Compound & Case & Functional & Remark & Result \\
\hline
T-phase (P42/nmc) HfO$_2$ (101) film with 6 layers of metal ions and vacuum on both sides & Miller indices on a 3.6 × 3.6 × 5.2 Å lattice, bare, 1 Ce dopant(s) on Hf sites per 45 Å², dopants in cation layer 2 & r2SCAN+rVV10 & not checked against measurements; the doped film is only metastable & mean change on doping in the bond vectors of cation layer 1 (counted from the face near the dopants) 0.26 Å; mean change on doping in the bond vectors of cation layer 2 (counted from the face near the dopants) 0.17 Å; mean change on doping in the bond vectors of cation layer 3 (counted from the face near the dopants) 0.07 Å; mean change on doping in the bond vectors of cation layer 4 (counted from the face near the dopants) 0.03 Å; mean change on doping in the bond vectors of cation layer 5 (counted from the face near the dopants) 0.01 Å; mean change on doping in the bond vectors of cation layer 6 (counted from the face near the dopants) 0.01 Å \\
unsupported (100) nanosheet comprising 6 cationic layers of orthorhombic Pca21-ZrO$_2$ & polar c axis, 1×2 cell, bare, Si-doped with 1 Si replacing Zr per 51 Å² cell, dopants in the second cation layer & r2SCAN+rVV10 & not checked against measurements; includes the doped film's leaving its phase & mean change on doping in the bond vectors of cation layer 1 (counted from the face near the dopants) 0.35 Å; mean change on doping in the bond vectors of cation layer 2 (counted from the face near the dopants) 0.43 Å; mean change on doping in the bond vectors of cation layer 3 (counted from the face near the dopants) 0.38 Å; mean change on doping in the bond vectors of cation layer 4 (counted from the face near the dopants) 0.38 Å; mean change on doping in the bond vectors of cation layer 5 (counted from the face near the dopants) 0.31 Å; mean change on doping in the bond vectors of cation layer 6 (counted from the face near the dopants) 0.20 Å \\
a free-standing (0001) film of 7 cation layers cut from wurtzite (P63mc) AlN & 2×2 cell, with 3 × (OH⁻ added on the positive face and H⁺ added on the negative face), doped with 1 Ga for Al per 33 Å² cell, dopants in the outermost cation layer at the polarization's positive face & r2SCAN+rVV10 & not checked against measurements & mean change on doping in the bond vectors of cation layer 1 (counted from the polarization's positive face) 0.07 Å; mean change on doping in the bond vectors of cation layer 2 (counted from the polarization's positive face) 0.03 Å; mean change on doping in the bond vectors of cation layer 3 (counted from the polarization's positive face) 0.01 Å; mean change on doping in the bond vectors of cation layer 4 (counted from the polarization's positive face) 0.00 Å; mean change on doping in the bond vectors of cation layer 5 (counted from the polarization's positive face) 0.00 Å; mean change on doping in the bond vectors of cation layer 6 (counted from the polarization's positive face) 0.00 Å \\
free-standing (111) slab of monoclinic (P21/c) ZrO$_2$ with 6 cation layers & no surface passivation, Sr incorporated on Zr sites of the uppermost cation layer, 1 per 49 Å² cell along with 1 oxygen vacancy & r2SCAN+rVV10 & not checked against measurements & mean change on doping in the bond vectors of cation layer 1 (counted from the face near the dopants) 0.47 Å; mean change on doping in the bond vectors of cation layer 2 (counted from the face near the dopants) 0.19 Å; mean change on doping in the bond vectors of cation layer 3 (counted from the face near the dopants) 0.06 Å; mean change on doping in the bond vectors of cation layer 4 (counted from the face near the dopants) 0.02 Å; mean change on doping in the bond vectors of cation layer 5 (counted from the face near the dopants) 0.01 Å; mean change on doping in the bond vectors of cation layer 6 (counted from the face near the dopants) 0.01 Å \\
a free-standing (111) film of 6 cation layers cut from polar orthorhombic (Pca21) HfO2 & polar axis c, with 1 × (OH⁻ added on the positive face and H⁺ added on the negative face), doped with 2 N for O and 1 O vacancy per 45 Å² cell, dopants in the outermost cation layer at the polarization's negative face & r2SCAN+rVV10 & not checked against measurements; includes a lasting rearrangement of the host & mean change on doping in the bond vectors of cation layer 1 (counted from the polarization's positive face) 0.00 Å; mean change on doping in the bond vectors of cation layer 2 (counted from the polarization's positive face) 0.00 Å; mean change on doping in the bond vectors of cation layer 3 (counted from the polarization's positive face) 0.00 Å; mean change on doping in the bond vectors of cation layer 4 (counted from the polarization's positive face) 0.02 Å; mean change on doping in the bond vectors of cation layer 5 (counted from the polarization's positive face) 0.10 Å; mean change on doping in the bond vectors of cation layer 6 (counted from the polarization's positive face) 0.56 Å \\
T-phase (P42/nmc) ZrO$_2$ (101) film with 6 layers of metal ions and vacuum on both sides & orientation given for a 3.6 × 3.6 × 5.2 Å bulk cell, uncapped, calcium doping in the second cation plane, 1 Ca in place of Zr with 1 oxygen vacancy per 45 Å² cell & r2SCAN+rVV10 & not checked against measurements & mean change on doping in the bond vectors of cation layer 1 (counted from the face near the dopants) 0.53 Å; mean change on doping in the bond vectors of cation layer 2 (counted from the face near the dopants) 0.35 Å; mean change on doping in the bond vectors of cation layer 3 (counted from the face near the dopants) 0.12 Å; mean change on doping in the bond vectors of cation layer 4 (counted from the face near the dopants) 0.04 Å; mean change on doping in the bond vectors of cation layer 5 (counted from the face near the dopants) 0.01 Å; mean change on doping in the bond vectors of cation layer 6 (counted from the face near the dopants) 0.01 Å \\
unsupported (001) nanosheet comprising 6 cationic layers of orthorhombic Pca21-ZrO$_2$ & polar c axis, 1 × 2 in-plane cell, 2 OH⁻/H⁺ pairs (OH⁻ added to the positive face, H⁺ to the negative face), Ti_Zr doping at 1 per 53 Å² cell, dopants in the middle layers & r2SCAN+rVV10 & not checked against measurements & mean change on doping in the bond vectors of cation layer 1 (counted from the polarization's positive face) 0.01 Å; mean change on doping in the bond vectors of cation layer 2 (counted from the polarization's positive face) 0.01 Å; mean change on doping in the bond vectors of cation layer 3 (counted from the polarization's positive face) 0.04 Å; mean change on doping in the bond vectors of cation layer 4 (counted from the polarization's positive face) 0.08 Å; mean change on doping in the bond vectors of cation layer 5 (counted from the polarization's positive face) 0.04 Å; mean change on doping in the bond vectors of cation layer 6 (counted from the polarization's positive face) 0.03 Å \\
free-standing ($\bar{1}$11) slab of monoclinic (P21/c) HfO$_2$ with 6 cation layers & bare, defects per 44 Å²: 2 In on Hf and 1 V_O, dopant position: middle layers & r2SCAN+rVV10 & not checked against measurements & mean change on doping in the bond vectors of cation layer 1 (counted from the surface, mean of both faces) 0.03 Å; mean change on doping in the bond vectors of cation layer 2 (counted from the surface, mean of both faces) 0.04 Å; mean change on doping in the bond vectors of cation layer 3 (counted from the surface, mean of both faces) 0.24 Å \\
a free-standing (100) film of 6 cation layers cut from polar orthorhombic (Pca21) Hf0.5Zr0.5O2 & polar axis c, Hf and Zr in alternate planes, 1×2 cell, bare, doped with 2 Sc for Hf and 1 O vacancy per 51 Å² cell, dopants in the middle layers & r2SCAN+rVV10 & not checked against measurements; the doped film is only metastable & mean change on doping in the bond vectors of cation layer 1 (counted from the face with the higher vacuum level before doping) 0.34 Å; mean change on doping in the bond vectors of cation layer 2 (counted from the face with the higher vacuum level before doping) 0.42 Å; mean change on doping in the bond vectors of cation layer 3 (counted from the face with the higher vacuum level before doping) 0.39 Å; mean change on doping in the bond vectors of cation layer 4 (counted from the face with the higher vacuum level before doping) 0.11 Å; mean change on doping in the bond vectors of cation layer 5 (counted from the face with the higher vacuum level before doping) 0.04 Å; mean change on doping in the bond vectors of cation layer 6 (counted from the face with the higher vacuum level before doping) 0.03 Å \\
a free-standing (100) film of 6 cation layers cut from polar orthorhombic (Pca21) ZrO2 & polar axis c, 1×2 cell, bare, doped with 1 Ce for Zr per 51 Å² cell, dopants in the middle layers & r2SCAN+rVV10 & not checked against measurements; the doped film is only metastable & mean change on doping in the bond vectors of cation layer 1 (counted from the surface, mean of both faces) 0.01 Å; mean change on doping in the bond vectors of cation layer 2 (counted from the surface, mean of both faces) 0.04 Å; mean change on doping in the bond vectors of cation layer 3 (counted from the surface, mean of both faces) 0.07 Å \\
free-standing (100) nanosheet of β-Ga$_2$O$_3$ (C2/m) containing 6 layers of cations & indexed on a 12.2 × 3.0 × 5.8 Å cell, 2×1 cell, bare, doped with 1 Sn for Ga and 1 N for O per 35 Å² cell, dopants in the middle layers & r2SCAN+rVV10 & not checked against measurements & mean change on doping in the bond vectors of cation layer 1 (counted from the surface, mean of both faces) 0.01 Å; mean change on doping in the bond vectors of cation layer 2 (counted from the surface, mean of both faces) 0.04 Å; mean change on doping in the bond vectors of cation layer 3 (counted from the surface, mean of both faces) 0.06 Å \\
a free-standing (010) film of 6 cation layers cut from polar orthorhombic (Pca21) HfO2 & polar axis c, 2×1 cell, bare, doped with 2 La for Hf and 1 O vacancy per 53 Å² cell, dopants in the outermost cation layer at the face with the higher vacuum level before doping & r2SCAN+rVV10 & not checked against measurements; includes a lasting rearrangement of the host & mean change on doping in the bond vectors of cation layer 1 (counted from the face with the higher vacuum level before doping) 0.87 Å; mean change on doping in the bond vectors of cation layer 2 (counted from the face with the higher vacuum level before doping) 0.15 Å; mean change on doping in the bond vectors of cation layer 3 (counted from the face with the higher vacuum level before doping) 0.04 Å; mean change on doping in the bond vectors of cation layer 4 (counted from the face with the higher vacuum level before doping) 0.02 Å; mean change on doping in the bond vectors of cation layer 5 (counted from the face with the higher vacuum level before doping) 0.01 Å; mean change on doping in the bond vectors of cation layer 6 (counted from the face with the higher vacuum level before doping) 0.00 Å \\